DFT results

| Formula | Space group | System | Functional | Remark | Result |
|---|---|---|---|---|---|
| GaAlAsBi | I212121 | - | PET-OMAD-S (machine-learned potential) | - | bulk modulus B0 51 GPa |
| Mg5Zn2O7 | C2/m | ε_biax = +1.5% in the (100) plane | DFT (PBE) | doubtful | hole effective mass mh* harmonically averaged over directions 1.431 mₑ |